crystal  symmetry  system  functional  result
RuCo₂Ni₂  C2/m  -  GGA-PBEsol  electronic density of states near the Fermi level (within about 0.2 eV) 1.392 states/eV per atom; electron spin polarization in an energy window around EF -21.96 %; maximum atom-resolved spin moment 1.523 Bohr magnetons
CaRh₂GaGe  I4mm  -  r²SCAN  electronic density of states near the Fermi level (within about 0.2 eV) 0.399 states/eV per atom
MgAu₄Zn₂Al(101̄0)  R3̄m  6.5-Å-thick slab  GGA-PBEsol  electronic density of states near the Fermi level (within about 0.2 eV) 0.375 states/eV per atom
Pd₅Se(100)  C2/m  11.5-Å-thick slab  HSE  electronic density of states near the Fermi level (within about 0.2 eV) 0.536 states/eV per atom